## interstitial B at the coincidence interface of C54 TiSi2(001) with two sheets of graphene, one solute atom per 0.59 nm², matched at 1:4 surface cells, rotated by 0.1°, graphene strained by -2.8% and -3.4%, with a the shortest axis and c the longest
r2SCAN+rVV10 results
remark: not checked against measurements; an idealized interface, with no sites tried inside the graphene
segregation energy for the energetically preferred site, interstitial solute in bulk TiSi$_2$ as reference (negative = stable segregation): 0.03 eV